First-principles data

Calculations on Pd incorporated on the Al sublattice in cubic ordered AlSb0.125As0.875 in F-43m (site 16e of an ordered alloy, neighbours 3×As and 1×Sb, ⟨d⟩ = 2.49 Å) with r²SCAN with HSE06 band edges (remark: a charge may not be stable) yield a minimum stable charge q_min of -2 e.